Computed values

Within mBEEF, an antimony-on-germanium substitution (next to 2 Ge and 2 Sn) in Sn₅Ge₅Si₂ (#6) (substituted fraction x = 1/10) is found to have an average DOS within approximately ±0.4 eV of the Fermi level of 0.163 states/eV per atom.